Calculated properties

At the optB88-vdW level, the GeSi2N4(010) surface (space group P2_1/m) (5.9 Å film) (remark: doubtful: it includes the strain energy of another functional's geometry) shows a surface formation energy of 2.61 J/m^2.

According to PBEsol, the (001) surface of PdNi4 (space group C2/m) (10.6 Å film) has a work function φ of 4.75 eV.